Simulation summary

Within r2SCAN, a (100)-oriented Pd2GeSi surface (P21) (14.8 Å thin film) (remark: doubtful: it includes the strain energy of another functional's geometry) is found to have a surface energy per unit area of 0.6 J/m^2.
TaRu2Al (P4/mmm) was studied in PBE, where its computed electronic band gap equals 0.0 eV.
Within PBE, a (100)-oriented HfPtSi2 surface (Pmn21) (6.2 Å thin film) is found to have a mean nearest-neighbor separation of 2.544 Å, a film thickness (nucleus to nucleus) of 4.434 Å and a minimum nearest-neighbour distance of 2.425 Å.
a (100)-oriented ScVSn2 surface (Pmn21) (4.2 Å thin film) was studied in r2SCAN (remark: doubtful: it includes the strain energy of another functional's geometry), where its surface energy per unit area equals 0.8 J/m^2.
P substituting for S (6-fold site) in a sheet of GeBi2S2Te2 (1 in 8) was studied in revTPSS (remark: doubtful: the moment doesn't fit the electron count, so bands are partly filled on this k-mesh), where its net magnetic moment of the simulation cell (spin only) equals 0.777 μ_B and its max. atomic spin moment m_s equals 0.058 μ_B.
Within SevenNet-l3i5 (machine-learned potential), trirutile MgSb2O6 is found to have an elastic modulus C44 of 92.42 GPa, a Hill-averaged Poisson ratio of 0.259, a polycrystalline P-wave velocity of 7.035 km/s, a v_t (polycrystal) of 4.013 km/s and a θ_D^el of 585.7 K.
Within PBEsol, a neutral O vacancy (V_O) in PbMoO4 (C2/c) (24 atoms per supercell) is found to have a net magnetic moment of the simulation cell (spin only) of 2 μ_B and a max. atomic spin moment m_s of 1.270 μ_B.
Within r2SCAN, D024 ThPd3 is found to have an a of 5.878 Å and a c-axis lattice parameter of 9.898 Å. Measurements on it find a = 5.856, c = 9.826 Å (D0_24 (TiNi3 type), annealed powder, X-ray powder diffraction).